Computed values

Q: What does HSE06-D3(BJ)//r²SCAN+rVV10 give for the reaction Cu(OCH3)* + Cl* + CH3OH(g) → Cu(OCH3)2* + HCl(g) at a top Cu atom (originally bonded to 4 Cl) on (001) surface of CuCl2 (1.67 nm² surface cell) (remark: not checked against measurements; a lower magnetic state may exist; a state may be metastable; its electronic state is in doubt)?
A: The reaction energy of the ligand's uptake is 0.67 eV.

Q: What does HSE06-D3(BJ)//r²SCAN+rVV10 give for the reaction Al(CH3)* + F* + Al(CH3)3(g) → Al(CH3)2* + AlF(CH3)2(g) at a top Al atom (originally bonded to 3 F and 3 O) on fluorinated α-Al2O3(0001), with 10.2 F per nm² (in a rebuilt form of the surface, 1.37 nm² cell) (remark: not checked against measurements; a state may be metastable; the starting site has a lower form; the surface has many rebuilt forms, and lower ones may exist)?
A: The reaction energy of the ligand's uptake is 1.02 eV.

Task: estimate the rev-vdW-DF2//r²SCAN+rVV10 result for the reaction La* + F* + Hacac(g) → La(acac)* + HF(g) at a top La atom (originally bonded to 9 F) on (0001) surface of LaF3 (1.33 nm² surface cell) (remark: not checked against measurements).
Answer: reaction energy of the ligand's uptake 0.06 eV

Q: What does r²SCAN+rVV10 give for the reaction AlCl* + F* + SiCl4(g) → AlCl2* + SiFCl3(g) at a top Al atom (originally bonded to 5 F) on amorphous form of AlF3 (1.39 nm² surface cell) (remark: not checked against measurements; one site of one small amorphous model)?
A: The reaction energy of the ligand's uptake is -0.06 eV.